Simulation summary

ThCr2Si2-type LaCo2P2 [I4/mmm], neutral La vacancy, 25-atom cell, from the pure elements
functional: MACE-MPA-0 (machine-learned potential)
formation energy: 3.73 eV

ZrTiN2 [R-3m], (11-20) surface, 7.8 Å film
functional: optB88-vdW
calculated band gap E_g: 0.00 eV

alpha-tungsten trioxide [P4/ncc, #130], (100) surface, film thickness 13.1 Å
functional: r2SCAN+rVV10
VBM depth below vacuum: 8.99 eV

MoWSe3Te [P3m1, #156], neutral vacant Se site (Vac_Se) (site 2 of 6), 36-atom simulation cell, with respect to the elemental phases
functional: PBE+D3(BJ)
formation energy: 3.17 eV

CoB (cobalt monoboride) [Pnma, #62], (100) surface, film thickness 5.1 Å
functional: PBEsol
surface formation energy: 3.47 J/m2

CdSnAs2 (cadmium tin arsenide) [R-3m, #166], (11-20) surface, film thickness 6.0 Å
functional: PBEsol
mean density of states in a window of roughly ±0.2 eV centred on E_F: 0.751 states/eV per atom

CuCo [P4/mmm, #123]
functional: RPBE
calculated band gap E_g: 0.00 eV

AlN (aluminum nitride) [Fm-3m, #225], (001) surface, film thickness 10.1 Å
functional: PBE
electron affinity: 1.52 eV
measured: AlN (phase not stated): electron affinity 1.9 eV (clean surface, approximate)

GaAlIn2O6 [R3, #146]
functional: SevenNet-0 (machine-learned potential)
E_form: -1.97 eV/atom

Rb2Au2I3Cl3 [P1]
functional: PBEsol
electron band mass: 0.15 mₑ

Sn2Li5 [R-3m, #166], (0001) surface, film thickness 13.2 Å
functional: PBE
mean density of states in a window of roughly ±0.2 eV centred on E_F: 0.478 states/eV per atom

tetragonal scheelite bismuth vanadate
functional: r2SCAN
cell length a: 5.130 angstrom
lattice constant c: 11.62 angstrom
ρ: 7.037 g cm⁻³
average nearest-neighbour interatomic distance: 1.846 angstrom
shortest interatomic contact: 1.729 angstrom
measured: a = 5.147, c = 11.722 Å (tetragonal scheelite type); BiVO4 (pucherite, Pbcn): density 6.63 g/cm³ (calculated from unit cell, X-ray)